Computed values

At the r²SCAN+U level, VBrCl2 (P-1, triclinic) shows a magnetic moment of 0.0 μB/atom.